Q: What does r2SCAN+rVV10 give for LaGaBr4 in C2/m, #12?
A: The effective mass of electrons in the layer plane is 3.7 m_0, the m_e* (DOS) is 3.1 m_0, the effective density of states at the conduction band edge at 300 K is 1.4e+20 cm⁻³, the energy difference between the first and second conduction bands is 0.19 eV, the hole effective mass is 1.6 m_0 and the in-plane hole effective mass is 1.1 m_0.

Task: estimate the r2SCAN+rVV10 result for Sm2(C4O4)3·4H2O in P21/c, #14.
Answer: effective mass of electrons in the layer plane 1.8 m_0, m_e* (DOS) 4.8 m_0, effective density of states at the conduction band edge at 300 K 2.6e+20 cm⁻³, energy difference between the first and second conduction bands 0.00 eV, hole effective mass 14 m_0 and in-plane hole effective mass 15 m_0

Q: What does r2SCAN+rVV10 give for SrPbBr4 in P2/m?
A: The effective mass of electrons in the layer plane is 0.56 m_0, the m_e* (DOS) is 2.0 m_0, the effective density of states at the conduction band edge at 300 K is 7e+19 cm⁻³, the energy difference between the first and second conduction bands is 0.79 eV, the hole effective mass is 1.4 m_0 and the in-plane hole effective mass is 1.2 m_0.

Task: estimate the r2SCAN+rVV10 result for C14H10MnN6Ni in C2/m.
Answer: effective mass of electrons in the layer plane 2.0 m_0, m_e* (DOS) 5.0 m_0, effective density of states at the conduction band edge at 300 K 2.8e+20 cm⁻³, gap to the next-higher conduction band in the same spin channel 0.01 eV, effective hole mass for density of states calculations 15 m_0 and effective density of states for holes at T = 300 K 1.4e+21 cm⁻³

Q: What does r2SCAN+rVV10 give for CuAsO4 in C2/m, #12?
A: The effective mass of electrons in the layer plane is 3.9 m_0, the m_e* (DOS) is 12 m_0, the effective density of states at the conduction band edge at 300 K is 1e+21 cm⁻³, the energy difference between the first and second conduction bands is 4.46 eV, the hole effective mass is 3.5 m_0 and the in-plane hole effective mass is 2.7 m_0.

Q: What does r2SCAN+rVV10 give for LiHI in Immm, #71?
A: The effective mass of electrons in the layer plane is 0.47 m_0, the m_e* (DOS) is 1.0 m_0, the effective density of states at the conduction band edge at 300 K is 2.6e+19 cm⁻³, the energy difference between the first and second conduction bands is 0.55 eV, the hole effective mass is 1.5 m_0 and the in-plane hole effective mass is 2.9 m_0.

Task: estimate the r2SCAN+rVV10 result for Ga2Se5 in C2/m, #12.
Answer: effective mass of electrons in the layer plane 0.22 m_0, m_e* (DOS) 0.47 m_0, effective density of states at the conduction band edge at 300 K 8.1e+18 cm⁻³, energy difference between the first and second conduction bands 0.31 eV, hole effective mass 0.75 m_0 and in-plane hole effective mass 0.55 m_0

Task: estimate the r2SCAN+U+rVV10 result for BiCrO4 in P21/c.
Answer: effective mass of electrons in the layer plane 7.2 m_0, m_e* (DOS) 4.9 m_0, effective density of states at the conduction band edge at 300 K 2.8e+20 cm⁻³, gap to the next-higher conduction band in the same spin channel 0.00 eV, energy separation to the opposite-spin conduction band minimum 0.84 eV and hole effective mass 2.0 m_0

Task: estimate the r2SCAN+rVV10 result for AsP3 in Pm, #6.
Answer: effective mass of electrons in the layer plane 0.18 m_0, m_e* (DOS) 0.24 m_0, effective density of states at the conduction band edge at 300 K 2.9e+18 cm⁻³, energy difference between the first and second conduction bands 1.57 eV, hole effective mass 0.42 m_0 and in-plane hole effective mass 0.36 m_0

Q: What does r2SCAN+rVV10 give for PbIn2Br2Cl2 in C2/m, #12?
A: The effective mass of electrons in the layer plane is 0.54 m_0, the m_e* (DOS) is 0.98 m_0, the effective density of states at the conduction band edge at 300 K is 2.4e+19 cm⁻³, the energy difference between the first and second conduction bands is 1.09 eV, the hole effective mass is 0.72 m_0 and the in-plane hole effective mass is 0.65 m_0.

Task: estimate the r2SCAN+rVV10 result for GaAlS3 in P21/m, #11.
Answer: effective mass of electrons in the layer plane 0.46 m_0, m_e* (DOS) 0.84 m_0, effective density of states at the conduction band edge at 300 K 1.9e+19 cm⁻³, energy difference between the first and second conduction bands 0.00 eV, hole effective mass 1.2 m_0 and in-plane hole effective mass 0.88 m_0

Task: estimate the r2SCAN+rVV10 result for AgSH in Aem2.
Answer: effective mass of electrons in the layer plane 0.46 m_0, m_e* (DOS) 0.49 m_0, effective density of states at the conduction band edge at 300 K 8.6e+18 cm⁻³, energy difference between the first and second conduction bands 0.18 eV, hole effective mass 0.55 m_0 and in-plane hole effective mass 0.43 m_0

Q: What does r2SCAN+rVV10 give for YPSe2S2 in P-1, #2?
A: The effective mass of electrons in the layer plane is 0.76 m_0, the m_e* (DOS) is 1.5 m_0, the effective density of states at the conduction band edge at 300 K is 4.7e+19 cm⁻³, the energy difference between the first and second conduction bands is 0.44 eV, the hole effective mass is 1.6 m_0 and the in-plane hole effective mass is 1.4 m_0.

Task: estimate the r2SCAN+rVV10 result for LaSmNI2Br in C2/m, #12.
Answer: effective mass of electrons in the layer plane 1.2 m_0, m_e* (DOS) 1.1 m_0, effective density of states at the conduction band edge at 300 K 3.1e+19 cm⁻³, energy difference between the first and second conduction bands 1.29 eV, hole effective mass 2.3 m_0 and in-plane hole effective mass 1.6 m_0

Q: What does r2SCAN+rVV10 give for MgPu2I6 in C2/m, #12?
A: The effective mass of electrons in the layer plane is 6.1 m_0, the m_e* (DOS) is 7.2 m_0, the effective density of states at the conduction band edge at 300 K is 4.9e+20 cm⁻³, the gap to the next-higher conduction band in the same spin channel is 0.00 eV, the energy separation to the opposite-spin conduction band minimum is 1.00 eV and the hole effective mass is 12 m_0.

Task: estimate the r2SCAN+U result for NiGeF4 in Pmn21.
Answer: effective mass of electrons in the layer plane 3.8 m_0, m_e* (DOS) 7.4 m_0, effective density of states at the conduction band edge at 300 K 5e+20 cm⁻³, gap to the next-higher conduction band in the same spin channel 0.00 eV, hole effective mass 6.0 m_0 and in-plane hole effective mass 5.0 m_0

Q: What does r2SCAN+U+rVV10 give for CdMn5Cl12 in C2/m, #12?
A: The effective mass of electrons in the layer plane is 1.3 m_0, the m_e* (DOS) is 4.6 m_0, the effective density of states at the conduction band edge at 300 K is 2.5e+20 cm⁻³, the gap to the next-higher conduction band in the same spin channel is 0.03 eV, the energy separation to the opposite-spin conduction band minimum is 0.04 eV and the hole effective mass is 3.1 m_0.

Task: estimate the r2SCAN+U+rVV10 result for Mg2CrBr6 in C2/m, #12.
Answer: effective mass of electrons in the layer plane 12 m_0, m_e* (DOS) 9.1 m_0, effective density of states at the conduction band edge at 300 K 6.9e+20 cm⁻³, gap to the next-higher conduction band in the same spin channel 1.94 eV, hole effective mass 3.0 m_0 and in-plane hole effective mass 2.0 m_0

Q: What does r2SCAN+rVV10 give for Ca2HgBr6 in C2/m, #12?
A: The effective mass of electrons in the layer plane is 0.46 m_0, the m_e* (DOS) is 0.45 m_0, the effective density of states at the conduction band edge at 300 K is 7.6e+18 cm⁻³, the energy difference between the first and second conduction bands is 2.67 eV, the hole effective mass is 1.6 m_0 and the in-plane hole effective mass is 1.8 m_0.

Task: estimate the r2SCAN+U+rVV10 result for MnSb2F12 in P-1, #2.
Answer: effective mass of electrons in the layer plane 0.76 m_0, m_e* (DOS) 0.75 m_0, effective density of states at the conduction band edge at 300 K 1.6e+19 cm⁻³, gap to the next-higher conduction band in the same spin channel 0.90 eV, hole effective mass 37 m_0 and in-plane hole effective mass 25 m_0

Q: What does r2SCAN+rVV10 give for Pd2AuF11 in Ibam, #72?
A: The effective mass of electrons in the layer plane is 7.6 m_0, the m_e* (DOS) is 6.0 m_0, the effective density of states at the conduction band edge at 300 K is 3.7e+20 cm⁻³, the energy difference between the first and second conduction bands is 0.00 eV, the hole effective mass is 10 m_0 and the in-plane hole effective mass is 11 m_0.

Task: estimate the r2SCAN+rVV10 result for ordered GeSe0.5S0.5 in P21/m, #11.
Answer: effective mass of electrons in the layer plane 0.61 m_0, m_e* (DOS) 1.4 m_0, effective density of states at the conduction band edge at 300 K 4.4e+19 cm⁻³, energy difference between the first and second conduction bands 0.00 eV, hole effective mass 0.91 m_0 and in-plane hole effective mass 1.7 m_0

Q: What does r2SCAN+U+rVV10 give for V3SBr7 in Cm?
A: The effective mass of electrons in the layer plane is 7.7 m_0, the m_e* (DOS) is 6.4 m_0, the effective density of states at the conduction band edge at 300 K is 4.1e+20 cm⁻³, the gap to the next-higher conduction band in the same spin channel is 0.03 eV, the energy separation to the opposite-spin conduction band minimum is 1.07 eV and the hole effective mass is 4.9 m_0.

Task: estimate the r2SCAN+rVV10 result for Sm2(Se2O5)2(SeO3) in P21/c.
Answer: effective mass of electrons in the layer plane 5.8 m_0, m_e* (DOS) 5.9 m_0, effective density of states at the conduction band edge at 300 K 3.6e+20 cm⁻³, energy difference between the first and second conduction bands 0.00 eV, hole effective mass 6.5 m_0 and in-plane hole effective mass 7.0 m_0

Task: estimate the r2SCAN+rVV10 result for BaPaBr6 in C2/m.
Answer: effective mass of electrons in the layer plane 6.4 m_0, m_e* (DOS) 5.7 m_0, effective density of states at the conduction band edge at 300 K 3.4e+20 cm⁻³, gap to the next-higher conduction band in the same spin channel 0.00 eV, energy separation to the opposite-spin conduction band minimum 0.46 eV and effective hole mass for density of states calculations 21 m_0

Q: What does r2SCAN+rVV10 give for AgC5O3NH4S in C2, #5?
A: The effective mass of electrons in the layer plane is 3.0 m_0, the m_e* (DOS) is 8.7 m_0, the effective density of states at the conduction band edge at 300 K is 6.5e+20 cm⁻³, the energy difference between the first and second conduction bands is 0.03 eV, the hole effective mass is 5.8 m_0 and the in-plane hole effective mass is 4.4 m_0.

Task: estimate the r2SCAN+rVV10 result for BaPuO2(TeO3)2 in C2/m, #12.
Answer: effective mass of electrons in the layer plane 4.1 m_0, m_e* (DOS) 7.1 m_0, effective density of states at the conduction band edge at 300 K 4.7e+20 cm⁻³, gap to the next-higher conduction band in the same spin channel 0.13 eV, energy separation to the opposite-spin conduction band minimum 0.46 eV and hole effective mass 16 m_0

Task: estimate the r2SCAN+rVV10 result for SrBi5O9 in P1.
Answer: effective mass of electrons in the layer plane 8.4 m_0, m_e* (DOS) 13 m_0, effective density of states at the conduction band edge at 300 K 1.2e+21 cm⁻³, gap to the next-higher conduction band in the same spin channel 1.42 eV, hole effective mass 6.4 m_0 and in-plane hole effective mass 4.8 m_0

Task: estimate the r2SCAN+rVV10 result for CaAgBr4 in P21/c.
Answer: effective mass of electrons in the layer plane 23 m_0, m_e* (DOS) 18 m_0, effective density of states at the conduction band edge at 300 K 1.9e+21 cm⁻³, gap to the next-higher conduction band in the same spin channel 0.00 eV, hole effective mass 5.6 m_0 and in-plane hole effective mass 4.6 m_0

Task: estimate the r2SCAN+U+rVV10 result for Mn5VO12 in C2/m, #12.
Answer: effective mass of electrons in the layer plane 2.0 m_0, m_e* (DOS) 3.3 m_0, effective density of states at the conduction band edge at 300 K 1.5e+20 cm⁻³, gap to the next-higher conduction band in the same spin channel 0.01 eV, energy separation to the opposite-spin conduction band minimum 0.63 eV and hole effective mass 11 m_0

Q: What does r2SCAN+rVV10 give for H2TeO4 (metatelluric acid) in P21/c, #14?
A: The effective mass of electrons in the layer plane is 0.57 m_0, the m_e* (DOS) is 0.57 m_0, the effective density of states at the conduction band edge at 300 K is 1.1e+19 cm⁻³, the energy difference between the first and second conduction bands is 3.58 eV, the hole effective mass is 2.5 m_0 and the in-plane hole effective mass is 2.6 m_0.

Task: estimate the r2SCAN+rVV10 result for CaIBr (calcium bromide iodide) in P21/m, #11.
Answer: effective mass of electrons in the layer plane 0.71 m_0, m_e* (DOS) 1.5 m_0, effective density of states at the conduction band edge at 300 K 4.5e+19 cm⁻³, energy difference between the first and second conduction bands 0.00 eV, hole effective mass 1.2 m_0 and in-plane hole effective mass 2.3 m_0